{"formula": "CaPd2O4", "sg": "I41/a", "xc": "DFT-PBE", "volume [Å³/atom]": 13}
{"formula": "CeMn2Si2", "sg": "I4/mmm", "xc": "DFT-r2SCAN", "volume [Å³/atom]": 18}
{"formula": "Fe6CuGa", "sg": "Fm-3m", "xc": "DFT-r2SCAN", "largest atomic moment [μB]": 2.74, "magnetisation [T]": 1.91, "size of the spin polarisation at Fermi level [%]": 73, "lead of parallel spins over the best other order [meV per magnetic atom]": 139}
{"formula": "La2CoO4", "sg": "I4/mmm", "xc": "r²SCAN+U", "energy above competing phases [meV/atom]": 21}
{"formula": "ScP2", "sg": "P21/c", "case": "compare: mixture", "xc": "RPBE against the same mixture", "energy in RPBE above the mixture of its competing phases [meV per atom]": 85}
{"formula": "CoCuSb2", "sg": "P-3m1", "xc": "DFT-r2SCAN", "density [g/cm³]": 8.52, "energy above competing phases [meV/atom]": 91, "cohesive energy [eV/atom]": 3.43, "states at Fermi level [per eV per atom]": 0.64}
{"formula": "FeNiP4", "sg": "P21", "xc": "DFT-HSE06", "calculated least direct gap [eV]": 1.03}
{"formula": "Pa3Ir3Sb4", "sg": "I-43d", "xc": "r²SCAN+rVV10", "bulk modulus [GPa]": 155}
{"formula": "Fe2Co4AlAs", "sg": "P4/mmm", "case": "transition: Curie", "xc": "PBE linear response, mean field", "mean-field Curie temperature by linear response [K]": 1583}
{"formula": "TaVO3(OH)", "sg": "P21", "xc": "r²SCAN+rVV10", "magnetic moment [μB/atom]": 0.0}
{"formula": "LiTaN2", "sg": "R-3m", "xc": "HSEsol", "formation energy [eV/atom]": -1.2}
{"formula": "MgNi2Ga2Bi", "sg": "P-3m1", "xc": "DFT-r2SCAN", "shear modulus [GPa]": 17, "Young's modulus [GPa]": 46}